Computed values

Within DD-PBE0 on HSE06 geometries, the cobalt interstitial (Co_i) in zinc-blende Si0.5Ge0.5 (an ordered alloy, charge 0, spin 3/2, about Td symmetry, nucleus: Si with 4 Ge at 2.41 to 2.44 Å and 1 Co at 2.44 Å, 2.44 Å from the atom with the most spin, mean of 4 alike) (remark: the isotropic part lacks core polarization) is found to have an isotropic part of the ²⁹Si hyperfine tensor of -9.69 MHz and an anisotropic ²⁹Si hyperfine constant b (A∥ = a + 2b) of 0.71 MHz. An unsupported (110) film with a thickness of 1.74 nm, made of tantalum carbide [Fm-3m, No. 225] (11-layer slab) was studied in DFT (r2SCAN) (remark: not checked against measurements), where its per-atom excess energy E_exc vs. bulk (0 K) equals 0.272 eV atom⁻¹ and its effective surface energy γ_eff at 0 K (excess energy per nominal area) equals 3.39 J/m2. Ca-doped polar orthorhombic ZrO2 (Pca2₁) with Ca on 6.25% of cation sites and charge-compensating vacancies on 3.12% of O sites (film orientation (001), biaxial strain +2%, one Zr30Ca2O62 SQS, switching path: uniform, via tetragonal) was studied in r²SCAN+rVV10 (remark: not checked against measurements; the polar phase is strongly distorted; the tetragonal structure is distorted; the reversed state isn't stable), where its kinetic barrier to reach the tetragonal polymorph equals 8.2 meV per formula unit. Within transition-state theory with Eckart tunneling on r²SCAN-D4//ωB97X-D3(BJ), the gas-phase oxidative addition of CH4 to IrCl(CO)2 to form IrH(CH3)Cl(CO)2 (remark: the same calculation in ωB97M-V missed its lab check on rates; may be far slower at low pressure) is found to have a log10(k_∞/cm³ molecule⁻¹ s⁻¹) at 100 °C of -18.0, a log10(k_∞/cm³ molecule⁻¹ s⁻¹) at 200 °C of -16.9, a log10(k_∞/cm³ molecule⁻¹ s⁻¹) at 300 °C of -16.1 and a log10(k_∞/cm³ molecule⁻¹ s⁻¹) at 400 °C of -15.5.